DFT results

intermetallic Fe₇Ni₃ (C2/m)
functional: r²SCAN
N_3d(EF) of Fe in states/(eV·Fe atom): 0.49
N_3d(EF) of Ni in states/(eV·Ni atom): 0.76

intermetallic Pd₉AuIn₂ (P4/mmm)
functional: r²SCAN
N_4d(EF) of Pd in states/(eV·Pd atom): 0.83
N_5d(EF) of Au in states/(eV·Au atom): 0.17
N_5s(EF) of In in states/(eV·In atom): 0.13
N_5p(EF) of In in states/(eV·In atom): 0.14

intermetallic Nb₃WMo₂ (Imma)
functional: r²SCAN
N_4d(EF) of Nb in states/(eV·Nb atom): 0.37
N_5d(EF) of W in states/(eV·W atom): 0.52
N_4d(EF) of Mo in states/(eV·Mo atom): 0.51

Ti2AsTe2 (R-3m)
functional: r2SCAN+rVV10
N_3d(EF) of Ti in states/(eV·Ti atom): 0.85
N_4s(EF) of As in states/(eV·As atom): 0.008
N_4p(EF) of As in states/(eV·As atom): 0.076
N_5s(EF) of Te in states/(eV·Te atom): 0.008
N_5p(EF) of Te in states/(eV·Te atom): 0.19

La4RuPd2 (C2/m)
functional: r²SCAN
N_5d(EF) of La in states/(eV·La atom): 0.74
N_4f(EF) of La in states/(eV·La atom): 0.070
N_4d(EF) of Ru in states/(eV·Ru atom): 0.20
N_4d(EF) of Pd in states/(eV·Pd atom): 0.085

intermetallic Sr₄Cu₃Al (Pmm2)
functional: r²SCAN
N_4d(EF) of Sr in states/(eV·Sr atom): 0.72
N_3d(EF) of Cu in states/(eV·Cu atom): 0.072
N_3p(EF) of Al in states/(eV·Al atom): 1.06

intermetallic HfCu₂ (I4/mmm)
functional: r²SCAN
N_5d(EF) of Hf in states/(eV·Hf atom): 1.03
N_3d(EF) of Cu in states/(eV·Cu atom): 0.10

silver chromium chloride (Ag₅Cr₂Cl₁₂) (C2/m)
functional: r2SCAN+U
N_4d(EF) of Ag in states/(eV·Ag atom): 0.13
N_3d(EF) of Cr in states/(eV·Cr atom): 0.013
N_3p(EF) of Cl in states/(eV·Cl atom): 0.069

titanium silver boride (TiAgB) (R3̄m)
functional: r²SCAN
N_3d(EF) of Ti in states/(eV·Ti atom): 0.94
N_4d(EF) of Ag in states/(eV·Ag atom): 0.057
N_2p(EF) of B in states/(eV·B atom): 0.052

cerium nickel boride (Ce₂Ni₂₁B₆) (Fm3̄m)
functional: r²SCAN
N_5d(EF) of Ce in states/(eV·Ce atom): 0.36
N_4f(EF) of Ce in states/(eV·Ce atom): 0.53
N_3d(EF) of Ni in states/(eV·Ni atom): 0.76
N_2p(EF) of B in states/(eV·B atom): 0.33

intermetallic SrMg₅Au₃ (Cmcm)
functional: r²SCAN
N_4d(EF) of Sr in states/(eV·Sr atom): 0.75
N_5d(EF) of Au in states/(eV·Au atom): 0.042

intermetallic Nb₃V₃Ir₂ (R32)
functional: r²SCAN
N_4d(EF) of Nb in states/(eV·Nb atom): 0.39
N_3d(EF) of V in states/(eV·V atom): 0.73
N_5d(EF) of Ir in states/(eV·Ir atom): 0.25

manganese iron selenide (Mn₂FeSe₄) (C2/m)
functional: r²SCAN
N_3d(EF) of Mn in states/(eV·Mn atom): 0.19
N_3d(EF) of Fe in states/(eV·Fe atom): 0.52
N_4p(EF) of Se in states/(eV·Se atom): 0.27

mercury uranium fluoride (Hg₃UF₆) (P3̄1m)
functional: r2SCAN+rVV10
N_5d(EF) of Hg in states/(eV·Hg atom): 0.011
N_6d(EF) of U in states/(eV·U atom): 0.008
N_5f(EF) of U in states/(eV·U atom): 0.021
N_2p(EF) of F in states/(eV·F atom): 0.003

ZrNiAl-type YPdAl
functional: r²SCAN
N_4d(EF) of Y in states/(eV·Y atom): 0.84
N_4d(EF) of Pd in states/(eV·Pd atom): 0.20
N_3p(EF) of Al in states/(eV·Al atom): 0.68

Zr₂CoIr₂CuAl₂ (P4̄m2)
functional: r²SCAN
N_4d(EF) of Zr in states/(eV·Zr atom): 0.60
N_3d(EF) of Co in states/(eV·Co atom): 0.40
N_5d(EF) of Ir in states/(eV·Ir atom): 0.40
N_3d(EF) of Cu in states/(eV·Cu atom): 0.22
N_3p(EF) of Al in states/(eV·Al atom): 0.37